First-principles data

| formula | space group | case | theory | result |
|---|---|---|---|---|
| Ti6MnCo intermetallic | Pmmm, orthorhombic | - | r2SCAN | average volume per atom 15.0 A^3/atom |
| scandium tin hydride (ScSnH5) | Immm, orthorhombic | - | r2SCAN | ΔHf 0.10 eV atom⁻¹ |
| SrMg2La intermetallic | Fm-3m, cubic | - | r2SCAN | bulk modulus B0 27 GPa |
| SnS2 | R-3m | +0.5% biaxial strain in the (10-10) plane | r²SCAN+D3(BJ) | me* 0.56 m0 |